An O atom (bonded to 3 In; 3.61 Å from the defect) at an O vacancy (charge +2; the missing O was bonded to 2 In and 1 Ga; nearest metals Ga at 2.4 Å, In at 2.5 Å, In at 2.5 Å, Ga at 3.0 Å and Zn at 3.1 Å) in amorphous InGaZnO₄ (a-InGaZnO₄) was studied in LAK on r2SCAN geometries (remark: such values missed their lab check; a learned potential made the glass), where its ¹⁷O QCC (C_Q) equals 4.79 MHz.